Relaxed structures from a DFT study of these cases:
- a regular Ge-Ge bond with added H near the interface of GeO2 on Ge(001) (model 2)
- a regular Ge-Ge bond near the interface of GeO2 on Ge(001) (model 2)

They can include metastable forms and reference structures, such as a clean host or a free molecule. Learned potentials proposed many of the starting structures, and made any amorphous part.

A periodic cell (Ge124H5O64, charge +1), relaxed in r2SCAN:
193
Lattice="11.3532 0 0 0 11.3532 0 -0.3471 0.6245 28.2975" pbc="T T T"
O 11.109 2.521 0.06
Ge 4.563 4.319 0.094
O 6.197 8.17 0.095
Ge 7.63 1.675 0.177
O 0.673 8.41 0.175
O 3.965 9.777 0.326
O 9.866 10.182 0.87
O 9.538 4.496 1.035
Ge 5.205 8.96 1.32
Ge 2.901 5.7 1.417
Ge 5.857 2.836 1.544
Ge 11.07 9.029 1.537
Ge 8.397 5.721 1.639
Ge 8.707 11.35 1.617
Ge 2.245 0.76 1.737
Ge 0.376 2.447 1.731
Ge 1.368 4.414 2.836
Ge 4.123 7.284 2.833
Ge 9.81 7.32 2.837
Ge 6.909 10.151 2.795
Ge 4.19 1.647 2.944
Ge 1.294 10.235 2.997
Ge 9.922 1.512 3.107
Ge 6.967 4.391 3.07
Ge 11.26 5.866 4.226
Ge 5.58 0.184 4.326
Ge 2.722 8.701 4.288
Ge 8.323 8.691 4.252
Ge 8.46 3.001 4.405
Ge 2.805 3.112 4.36
Ge 5.547 5.917 4.35
Ge 11.267 0.141 4.558
Ge 9.893 4.458 5.744
Ge 1.294 7.279 5.714
Ge 4.17 10.102 5.734
Ge 1.394 1.645 5.791
Ge 6.99 1.597 5.778
Ge 4.153 4.511 5.809
Ge 7.005 7.292 5.763
Ge 9.746 10.061 5.783
Ge 8.446 5.864 7.148
Ge 2.783 0.193 7.169
Ge 8.396 0.173 7.199
Ge -0.048 3.051 7.187
Ge 5.585 3.056 7.176
Ge 2.71 5.902 7.195
Ge 5.584 8.709 7.177
Ge 11.21 8.665 7.163
Ge 1.31 10.131 8.536
Ge 4.173 1.625 8.6
Ge 9.855 1.61 8.575
Ge 1.328 4.462 8.64
Ge 7.018 4.468 8.583
Ge 9.837 7.25 8.619
Ge 4.161 7.3 8.598
Ge 6.99 10.128 8.625
Ge 5.591 0.23 10.016
Ge 2.757 3.033 10.043
Ge 8.443 3.047 9.976
Ge 5.587 5.873 10.014
Ge 2.724 8.732 9.962
Ge 8.407 8.675 10.013
Ge -0.067 11.551 9.998
Ge -0.099 5.857 10.058
Ge 7.011 1.676 11.41
Ge 1.354 7.309 11.41
Ge 9.872 10.088 11.381
Ge 4.141 10.151 11.368
Ge 1.329 1.617 11.472
Ge 9.825 4.424 11.458
Ge 4.183 4.459 11.466
Ge 6.978 7.289 11.471
Ge 8.429 11.536 12.702
Ge 2.768 5.92 12.848
Ge -0.07 8.679 12.838
Ge 5.499 8.742 12.816
Ge 2.791 11.535 12.848
Ge -0.096 3.041 12.9
Ge 5.631 3.086 12.913
Ge 8.397 5.838 12.874
Ge 6.993 10.177 14.115
Ge 9.789 1.518 14.188
Ge 9.896 7.211 14.248
Ge 1.396 10.072 14.239
Ge 4.2 1.613 14.281
Ge 1.338 4.543 14.273
Ge 4.15 7.331 14.338
Ge 7.005 4.501 14.432
Ge 8.27 8.581 15.411
Ge -0.038 11.509 15.525
Ge 5.84 0.353 15.64
Ge 8.417 2.923 15.638
Ge 2.814 3.128 15.576
Ge -0.126 5.847 15.811
Ge 5.854 6.311 15.801
Ge 2.636 8.607 15.8
O 7.083 7.518 16.179
H 3.665 3.959 16.543
H 5.051 10.591 16.627
Ge 1.216 1.795 16.768
O 8.844 9.408 16.849
Ge 10.12 3.987 16.977
Ge 7.118 1.674 17.275
Ge 1.011 7.433 17.323
Ge 10.393 10.109 17.277
O 0.082 2.931 17.549
O 5.196 6.218 17.461
Ge 3.749 9.926 17.533
O 0.034 8.791 17.928
O 5.917 2.736 18.1
Ge 2.533 0.621 18.446
O 9.197 4.199 18.468
O 9.975 11.25 18.544
O 4.431 8.821 18.722
O 1.673 6.625 18.763
Ge 5.25 7.261 18.877
O 7.295 10.321 18.972
Ge 8.337 11.753 18.978
O 3.351 2.028 19.161
O 1.499 11.085 19.544
Ge 5.015 2.364 19.56
O 6.766 7.678 19.654
O 4.379 6.254 20.013
Ge 9.833 4.229 20.094
O 5.621 0.844 20.177
O 10.756 5.717 20.226
H 8.466 1.097 20.325
Ge 1.151 5.883 20.277
Ge 7.258 9.221 20.321
O 10.811 2.835 20.513
O 1.846 4.272 20.534
O 5.182 3.557 20.799
O 8.389 4.033 21.035
O 8.844 9.06 21.002
Ge 1.049 11.28 21.227
Ge 5.005 5.22 21.275
Ge 0.927 3.061 21.445
O 10.697 11.066 21.424
O 6.313 9.937 21.628
O 1.672 1.507 21.665
O 1.539 6.869 21.663
Ge 5.697 11.558 21.806
O 6.484 5.821 21.964
O 1.795 9.933 22.017
O 3.959 8.249 22.342
Ge 9.708 9.913 22.276
Ge 7.873 4.89 22.46
O 3.808 5.329 22.535
O 4.158 11.292 22.566
O 6.497 1.434 22.721
Ge 2.944 6.834 22.703
Ge 3.314 9.803 22.84
O 9.231 5.879 22.911
O 0.517 3.677 23.022
O 10.397 8.573 23.143
O 8.725 10.918 23.319
O 7.487 3.848 23.788
Ge 9.36 7.346 23.843
O 7.711 7.946 23.988
Ge 6.711 2.348 24.191
O 0.59 11.058 24.206
O 2.585 6.955 24.41
H 1.293 10.407 24.377
O 2.98 9.733 24.574
Ge 0.904 3.282 24.681
O 2.54 2.671 24.773
Ge 8.441 11.196 25.023
O 5.313 2.814 25.11
O 7.827 1.473 25.203
O 10.255 7.074 25.296
O 5.102 8.098 25.33
O -0.166 2.114 25.424
Ge 3.353 8.201 25.385
Ge 6.811 8.467 25.404
O 0.72 4.802 25.485
O 7.121 10.184 25.591
Ge 0.097 11.758 25.725
Ge 3.804 2.727 25.969
O 9.844 11.103 26.07
Ge 10.771 5.695 26.209
O 9.356 4.711 26.532
O 7.525 7.528 26.692
O 2.542 8.158 26.911
O 3.855 1.282 26.967
O 3.497 4.12 26.99
O 1.272 11.346 26.958
H 6.605 1.805 27.213
O 5.329 6.094 27.64
O 0.126 6.39 27.637
Ge 2.671 11.778 27.966
Ge 9.157 3.868 28.061
Ge 6.601 7.212 28.148
Ge 1.31 7.617 28.077

A periodic cell (Ge124H5O64, charge +1), relaxed in r2SCAN:
193
Lattice="11.3532 0 0 0 11.3532 0 -0.3471 0.6245 28.2975" pbc="T T T"
O 11.173 2.513 0.101
Ge 4.584 4.342 0.137
O 0.492 8.174 0.064
O 6.222 8.186 0.084
Ge 7.706 1.699 0.19
O 4.069 9.854 0.334
O 9.64 4.614 0.907
O 9.904 10.152 0.858
Ge 5.269 8.988 1.333
Ge 2.926 5.741 1.403
Ge 5.91 2.843 1.549
Ge 11.104 8.969 1.479
Ge 8.454 5.734 1.622
Ge 8.773 11.345 1.613
Ge 2.315 0.786 1.759
Ge 0.435 2.455 1.769
Ge 1.417 4.437 2.846
Ge 4.174 7.297 2.828
Ge 6.972 10.16 2.808
Ge 9.848 7.324 2.858
Ge 1.353 10.201 2.934
Ge 4.255 1.658 2.97
Ge 9.979 1.496 3.119
Ge 7.043 4.383 3.062
Ge 11.3 5.866 4.243
Ge 5.634 0.179 4.344
Ge 5.605 5.911 4.337
Ge 2.769 8.699 4.285
Ge 8.368 8.692 4.273
Ge 8.513 2.986 4.416
Ge 2.858 3.124 4.372
Ge -0.023 0.1 4.534
Ge 1.343 7.279 5.72
Ge 4.213 10.093 5.741
Ge 1.442 1.625 5.783
Ge 7.042 1.589 5.795
Ge 9.939 4.448 5.755
Ge 4.214 4.513 5.818
Ge 7.045 7.284 5.773
Ge 9.803 10.054 5.794
Ge 2.828 0.182 7.18
Ge 8.449 0.164 7.213
Ge -0.006 3.031 7.191
Ge 5.634 3.045 7.191
Ge 2.761 5.9 7.202
Ge 8.486 5.851 7.16
Ge 5.621 8.694 7.191
Ge 11.258 8.654 7.178
Ge 4.222 1.607 8.613
Ge 9.897 1.602 8.598
Ge 1.375 4.45 8.638
Ge 7.063 4.453 8.602
Ge 9.881 7.237 8.629
Ge 4.202 7.288 8.624
Ge 1.351 10.12 8.555
Ge 7.034 10.115 8.632
Ge 2.796 3.014 10.043
Ge 8.476 3.03 10.009
Ge 5.625 5.846 10.036
Ge 2.763 8.722 9.989
Ge 8.445 8.659 10.022
Ge -0.03 11.537 10.018
Ge 5.639 11.565 10.038
Ge -0.053 5.843 10.067
Ge 1.391 7.294 11.438
Ge 4.181 10.141 11.395
Ge 9.893 10.081 11.395
Ge 1.375 1.605 11.483
Ge 7.047 1.656 11.455
Ge 4.219 4.415 11.479
Ge 9.87 4.415 11.475
Ge 7.017 7.271 11.48
Ge -0.039 8.692 12.848
Ge 5.535 8.712 12.828
Ge 8.454 11.502 12.755
Ge -0.056 3.017 12.913
Ge 8.439 5.828 12.889
Ge 2.812 5.875 12.856
Ge 2.846 11.549 12.876
Ge 5.629 3.033 12.961
Ge 9.842 1.498 14.219
Ge 1.444 10.083 14.241
Ge 6.984 10.162 14.154
Ge 1.388 4.498 14.29
Ge 9.935 7.224 14.253
Ge 4.177 7.289 14.336
Ge 4.261 1.535 14.399
Ge 7.034 4.467 14.418
Ge 8.286 8.578 15.412
Ge 8.406 2.869 15.636
Ge 0.044 11.523 15.589
Ge 2.854 3.099 15.657
Ge -0.061 5.863 15.778
Ge 5.907 6.272 15.794
Ge 2.706 8.628 15.776
Ge 5.732 11.443 15.832
O 7.125 7.491 16.197
H 3.692 3.978 16.596
O 8.818 9.494 16.825
Ge 1.151 1.912 16.896
Ge 10.049 4.082 16.898
Ge 4.205 9.964 17.12
Ge 7.121 1.571 17.254
Ge 1.069 7.466 17.287
Ge 10.406 10.094 17.264
O 5.296 6.127 17.471
O -0.049 3.022 17.617
O -0.03 8.721 17.898
H 3.396 11.082 17.854
O 5.979 2.694 18.123
O 9.053 4.457 18.311
O 4.669 8.876 18.46
O 10.059 11.207 18.586
O 1.673 6.669 18.771
Ge 5.33 7.286 18.797
Ge 8.419 0.428 19.004
Ge 2.09 1.092 18.98
O 7.361 10.361 19.098
O 3.542 1.927 19.434
O 1.715 10.764 19.493
Ge 5.185 2.439 19.652
O 6.787 7.665 19.706
Ge 9.51 4.649 19.969
O 4.38 6.39 19.975
O 10.569 6.035 20.085
Ge 0.958 6.012 20.228
H 8.633 1.184 20.3
Ge 7.213 9.215 20.391
O 6.033 1.139 20.462
O 1.483 4.32 20.464
O 1.121 1.501 20.608
O 10.239 3.224 20.709
O 7.977 4.771 20.744
O 5.205 3.733 20.796
Ge 0.82 11.031 20.983
O 8.721 8.921 21.19
Ge 0.526 3.085 21.254
Ge 4.883 5.365 21.29
O 10.505 10.975 21.355
O 1.281 6.903 21.694
O 6.223 9.927 21.676
Ge 5.591 11.54 21.85
O 3.861 11.257 21.939
O 3.744 8.269 22.163
O 1.502 9.977 22.155
Ge 7.65 5.004 22.443
O 3.508 5.358 22.367
O 6.163 5.911 22.36
Ge 9.601 9.855 22.376
Ge 2.742 6.89 22.661
Ge 3.166 9.84 22.66
O 0.573 2.752 22.931
O 9.046 5.81 23.116
O 7.44 3.462 23.218
O 10.37 8.546 23.222
O 5.942 0.966 23.353
O 8.738 10.972 23.399
Ge 9.292 7.345 23.93
O 7.706 8.092 24.025
Ge 6.642 2.304 24.23
O 0.585 11.164 24.316
O 2.536 7.088 24.384
O 3.069 9.869 24.425
H 1.348 10.569 24.403
Ge 0.993 3.17 24.577
O 2.711 2.866 24.669
O 0.517 4.825 24.799
Ge 8.459 11.282 25.107
O 7.897 1.585 25.209
O 5.453 3.06 25.266
O 5.099 8.204 25.305
Ge 3.358 8.347 25.312
O 10.192 7.074 25.381
Ge 6.803 8.567 25.456
O 0.118 2.186 25.718
O 7.17 10.263 25.728
Ge 0.151 11.788 25.88
Ge 3.866 2.828 25.977
Ge 10.877 5.611 26.015
O 9.856 11.232 26.167
O 9.519 4.591 26.452
O 7.502 7.531 26.674
O 2.538 8.347 26.839
O 3.837 1.303 26.853
O 3.456 4.138 27.063
O 1.302 11.254 27.093
H 6.675 1.825 27.23
O 0.554 6.141 27.314
O 5.34 6.107 27.651
Ge 9.252 3.885 28.04
Ge 1.367 7.578 27.952
Ge 2.741 11.828 27.981
Ge 6.618 7.222 28.158

A periodic cell (Ge124H5O64, net moment 1 μB), relaxed in r2SCAN:
193
Lattice="11.3532 0 0 0 11.3532 0 -0.3471 0.6245 28.2975" pbc="T T T"
O 11.109 2.536 0.058
Ge 4.56 4.332 0.091
O 6.204 8.189 0.092
Ge 7.631 1.692 0.179
O 0.655 8.404 0.158
O 3.962 9.784 0.329
O 9.869 10.201 0.863
O 9.541 4.523 1.021
Ge 5.211 8.975 1.32
Ge 2.902 5.72 1.412
Ge 5.859 2.857 1.542
Ge 11.071 9.042 1.526
Ge 8.396 5.74 1.636
Ge 8.711 11.367 1.615
Ge 2.246 0.779 1.73
Ge 0.379 2.466 1.729
Ge 1.368 4.437 2.832
Ge 4.127 7.302 2.831
Ge 9.808 7.343 2.833
Ge 6.91 10.172 2.793
Ge 4.189 1.67 2.938
Ge 1.295 10.252 2.988
Ge 9.925 1.532 3.105
Ge 6.969 4.41 3.07
Ge 11.261 5.891 4.222
Ge 5.582 0.211 4.319
Ge 2.727 8.726 4.285
Ge 8.326 8.715 4.251
Ge 8.464 3.023 4.406
Ge 2.806 3.136 4.356
Ge 5.55 5.94 4.35
Ge 11.271 0.16 4.554
Ge 9.896 4.486 5.742
Ge 1.294 7.307 5.709
Ge 4.173 10.135 5.73
Ge 6.989 1.621 5.776
Ge 1.396 1.671 5.787
Ge 4.152 4.536 5.808
Ge 7.007 7.319 5.762
Ge 9.748 10.086 5.783
Ge 8.45 5.893 7.149
Ge 2.785 0.225 7.17
Ge 8.396 0.201 7.198
Ge -0.044 3.081 7.184
Ge 5.587 3.083 7.175
Ge 2.711 5.933 7.192
Ge 5.591 8.747 7.171
Ge 11.213 8.692 7.162
Ge 1.307 10.164 8.534
Ge 9.854 1.643 8.568
Ge 4.173 1.658 8.604
Ge 1.329 4.495 8.641
Ge 7.017 4.499 8.581
Ge 4.16 7.346 8.583
Ge 9.841 7.28 8.623
Ge 6.997 10.157 8.632
Ge -0.074 0.232 9.993
Ge 5.593 0.262 10.018
Ge 2.76 3.074 10.047
Ge 8.444 3.078 9.975
Ge 5.588 5.924 9.993
Ge 8.42 8.709 10.025
Ge 2.724 8.769 9.959
Ge -0.095 5.89 10.066
Ge 7.017 1.708 11.411
Ge 4.187 4.529 11.448
Ge 1.359 7.348 11.414
Ge 9.88 10.126 11.399
Ge 4.138 10.186 11.369
Ge 1.321 1.652 11.461
Ge 9.821 4.456 11.464
Ge 6.98 7.319 11.47
Ge 8.412 11.554 12.72
Ge 5.502 8.772 12.81
Ge 2.786 11.585 12.836
Ge -0.102 3.068 12.902
Ge 5.641 3.155 12.872
Ge 8.396 5.871 12.887
Ge 2.773 5.968 12.86
Ge -0.044 8.727 12.854
Ge 6.932 10.236 14.136
Ge 9.782 1.541 14.195
Ge 4.199 1.704 14.209
Ge 9.896 7.262 14.246
Ge 1.324 4.588 14.266
Ge 1.433 10.111 14.263
Ge 7.006 4.524 14.448
Ge 4.144 7.395 14.355
Ge 8.246 8.63 15.389
Ge 2.807 3.169 15.545
Ge -0.019 11.549 15.525
Ge 5.633 11.673 15.623
Ge 8.405 2.922 15.661
Ge -0.122 5.893 15.813
Ge 5.847 6.352 15.812
Ge 2.727 8.731 15.867
O 7.124 7.51 16.181
H 3.67 4.005 16.498
Ge 1.263 1.808 16.775
O 8.838 9.484 16.803
Ge 10.143 3.994 16.958
Ge 7.038 1.603 17.196
Ge 1.062 7.476 17.305
Ge 10.405 10.131 17.264
H 5.416 10.254 17.297
O 0.121 2.959 17.54
O 5.162 6.262 17.459
Ge 3.946 9.906 17.655
O 0.002 8.777 17.909
O 5.923 2.703 18.117
Ge 2.594 0.557 18.4
O 9.22 4.211 18.455
O 9.951 11.247 18.541
O 1.65 6.587 18.742
Ge 5.124 7.215 18.942
O 4.086 8.626 18.913
Ge 8.289 11.725 18.919
O 7.302 10.252 18.992
O 3.349 1.974 19.192
O 1.446 11.097 19.465
Ge 5.017 2.306 19.562
O 6.653 7.657 19.693
O 4.346 6.078 20.02
Ge 9.844 4.201 20.079
O 5.633 0.783 20.175
H 8.407 1.099 20.255
O 10.767 5.681 20.268
Ge 1.163 5.846 20.258
Ge 7.234 9.171 20.346
O 10.808 2.797 20.499
O 1.856 4.229 20.515
O 5.192 3.445 20.86
O 8.399 4.006 21.024
O 8.812 8.961 21.041
Ge 1.032 11.239 21.15
Ge 5.001 5.112 21.308
Ge 0.932 3.017 21.415
O 10.684 11.005 21.38
O 1.645 1.452 21.662
O 1.556 6.81 21.663
O 6.319 9.904 21.667
Ge 5.685 11.519 21.807
O 1.784 9.887 21.94
O 6.473 5.756 21.98
O 3.96 8.192 22.332
Ge 9.705 9.869 22.257
Ge 7.884 4.85 22.452
O 4.129 11.249 22.529
O 3.818 5.258 22.581
Ge 2.955 6.769 22.702
O 6.474 1.376 22.755
Ge 3.29 9.752 22.78
O 9.232 5.845 22.921
O 0.536 3.645 22.997
O 10.404 8.548 23.147
O 8.748 10.896 23.308
O 7.518 3.798 23.781
Ge 9.36 7.321 23.834
O 7.708 7.916 23.98
Ge 6.717 2.318 24.197
O 0.605 11.027 24.194
O 2.595 6.912 24.411
H 1.326 10.393 24.366
O 2.956 9.696 24.52
Ge 0.913 3.26 24.655
O 2.555 2.664 24.768
Ge 8.456 11.173 25.009
O 5.333 2.816 25.126
O 7.835 1.445 25.21
O 10.252 7.06 25.294
O 5.097 8.104 25.327
O -0.151 2.091 25.408
Ge 3.345 8.186 25.359
Ge 6.81 8.452 25.389
O 0.718 4.78 25.459
O 7.133 10.165 25.577
Ge 0.111 11.735 25.706
Ge 3.814 2.732 25.968
O 9.859 11.081 26.057
Ge 10.782 5.68 26.194
O 9.361 4.705 26.523
O 7.519 7.522 26.686
O 2.53 8.175 26.886
O 1.285 11.339 26.948
O 3.862 1.289 26.97
O 3.502 4.127 26.985
H 6.61 1.827 27.21
O 5.318 6.116 27.639
O 0.153 6.373 27.616
Ge 2.672 11.786 27.963
Ge 9.157 3.881 28.061
Ge 6.597 7.226 28.146
Ge 1.311 7.624 28.06

A periodic cell (Ge124H5O64, charge -1), relaxed in r2SCAN:
193
Lattice="11.3532 0 0 0 11.3532 0 -0.3471 0.6245 28.2975" pbc="T T T"
O 11.108 2.523 0.056
Ge 4.571 4.312 0.078
O 6.205 8.173 0.093
Ge 7.632 1.672 0.18
O 0.694 8.414 0.172
O 3.987 9.785 0.294
O 9.869 10.177 0.867
O 9.537 4.497 1.034
Ge 5.21 8.966 1.317
Ge 2.911 5.693 1.416
Ge 5.857 2.834 1.543
Ge 11.079 9.027 1.535
Ge 8.399 5.722 1.645
Ge 8.712 11.346 1.621
Ge 2.252 0.762 1.731
Ge 0.379 2.448 1.73
Ge 1.371 4.414 2.84
Ge 4.129 7.284 2.834
Ge 9.816 7.322 2.839
Ge 6.91 10.151 2.802
Ge 4.191 1.647 2.95
Ge 1.297 10.237 2.997
Ge 9.925 1.512 3.11
Ge 6.966 4.389 3.071
Ge 11.261 5.865 4.234
Ge 5.578 0.181 4.335
Ge 2.723 8.701 4.293
Ge 8.328 8.688 4.26
Ge 8.457 2.999 4.413
Ge 2.803 3.11 4.369
Ge 5.549 5.913 4.36
Ge 11.269 0.141 4.564
Ge 1.293 7.281 5.722
Ge 4.166 10.101 5.748
Ge 1.392 1.646 5.805
Ge 6.986 1.593 5.789
Ge 4.154 4.506 5.822
Ge 9.889 4.461 5.753
Ge 7.011 7.286 5.772
Ge 9.748 10.06 5.795
Ge 2.776 0.193 7.191
Ge 8.389 0.169 7.212
Ge 5.579 3.044 7.198
Ge -0.056 3.055 7.198
Ge 2.713 5.904 7.203
Ge 8.445 5.86 7.176
Ge 5.586 8.701 7.183
Ge 11.209 8.663 7.181
Ge 4.167 1.614 8.637
Ge 9.844 1.614 8.584
Ge 1.328 4.468 8.645
Ge 7.007 4.459 8.605
Ge 4.164 7.299 8.611
Ge 9.84 7.252 8.649
Ge 1.299 10.134 8.562
Ge 6.983 10.116 8.637
Ge 8.423 3.03 10
Ge 5.572 5.861 10.041
Ge 2.737 8.741 9.975
Ge 8.399 8.677 10.043
Ge 5.579 11.546 10.048
Ge -0.092 11.559 10.018
Ge 2.74 3.042 10.063
Ge -0.075 5.867 10.082
Ge 6.994 1.639 11.435
Ge 9.832 4.421 11.447
Ge 1.391 7.327 11.438
Ge 4.135 10.123 11.438
Ge 9.844 10.11 11.417
Ge 1.316 1.617 11.488
Ge 4.157 4.458 11.504
Ge 6.967 7.278 11.491
Ge -0.023 8.744 12.825
Ge 8.369 11.504 12.788
Ge -0.122 3.037 12.914
Ge 5.562 3.008 12.907
Ge 8.425 5.835 12.858
Ge 2.799 5.96 12.925
Ge 5.487 8.681 12.893
Ge 2.78 11.561 12.882
Ge 9.753 1.531 14.23
Ge 9.93 7.278 14.172
Ge 6.865 10.2 14.219
Ge 6.997 4.427 14.302
Ge 1.293 4.577 14.264
Ge 1.42 10.099 14.297
Ge 4.203 1.549 14.382
Ge 4.138 7.347 14.528
Ge 8.27 8.589 15.34
Ge 2.748 3.137 15.557
Ge -0.038 11.558 15.565
Ge 8.303 2.894 15.651
Ge -0.133 5.958 15.787
Ge 5.986 6.145 15.768
Ge 5.442 11.321 15.902
O 7.349 7.245 16.018
Ge 2.801 8.884 15.968
H 3.592 3.996 16.512
Ge 1.028 1.998 16.822
O 8.828 9.386 16.812
Ge 9.922 4.184 16.884
Ge 6.924 1.525 17.142
Ge 1.092 7.56 17.274
Ge 10.362 10.114 17.263
O -0.134 3.137 17.515
O 5.927 5.6 17.483
H 3.463 0.435 17.593
O 5.019 8.09 17.64
Ge 4.354 9.792 17.802
O -0.006 8.807 17.934
O 5.829 2.634 18.081
O 9.075 4.456 18.421
Ge 2.405 1.099 18.496
O 9.911 11.228 18.549
O 1.65 6.685 18.747
Ge 5.702 6.886 18.669
Ge 8.243 11.743 18.875
O 7.268 10.244 18.969
O 3.28 2.346 19.405
O 1.689 11.199 19.52
Ge 5.011 2.404 19.599
O 6.954 7.556 19.724
O 4.607 6.163 19.849
Ge 9.744 4.381 20.019
O 5.511 0.822 20.181
H 8.348 1.073 20.241
O 10.673 5.854 20.246
Ge 1.069 5.988 20.24
Ge 7.322 9.16 20.319
O 10.685 2.965 20.493
O 1.721 4.368 20.529
O 5.375 3.553 20.858
O 8.301 4.203 20.972
O 8.889 9.04 21.048
Ge 1.077 11.346 21.148
Ge 5.067 5.223 21.242
Ge 0.807 3.157 21.423
O 10.733 11.064 21.363
O 1.495 6.953 21.644
O 6.327 9.892 21.597
O 1.546 1.601 21.668
Ge 5.715 11.517 21.778
O 1.81 10.018 21.991
O 6.42 5.85 22.156
O 3.943 8.266 22.302
Ge 9.771 9.934 22.269
O 3.744 5.34 22.37
Ge 7.864 4.932 22.482
Ge 2.925 6.849 22.636
O 6.564 1.367 22.697
O 4.229 11.272 22.654
Ge 3.309 9.817 22.823
O 0.45 3.737 23.035
O 9.242 5.886 22.962
O 10.444 8.6 23.171
O 8.795 10.936 23.326
O 7.571 3.792 23.761
Ge 9.391 7.375 23.849
O 7.742 7.978 23.992
Ge 6.734 2.323 24.142
O 0.574 11.055 24.204
O 2.634 6.903 24.366
H 1.266 10.388 24.362
O 2.93 9.691 24.549
O 2.534 2.698 24.739
Ge 0.892 3.301 24.665
O 5.309 2.803 25.028
Ge 8.46 11.2 25.02
O 7.816 1.463 25.207
O 10.275 7.093 25.312
O 5.106 8.125 25.315
Ge 3.35 8.17 25.35
O -0.156 2.118 25.418
Ge 6.818 8.475 25.397
O 0.726 4.797 25.522
O 7.141 10.188 25.593
Ge 0.103 11.764 25.722
Ge 3.817 2.733 25.919
O 9.85 11.121 26.089
Ge 10.77 5.702 26.219
O 9.351 4.721 26.535
O 7.522 7.526 26.684
O 3.856 1.292 26.927
O 3.537 4.126 26.949
O 2.537 8.112 26.877
O 1.283 11.355 26.951
H 6.612 1.815 27.206
O 5.335 6.099 27.638
O 0.114 6.393 27.656
Ge 2.686 11.792 27.953
Ge 9.155 3.868 28.062
Ge 6.609 7.215 28.149
Ge 1.318 7.61 28.075
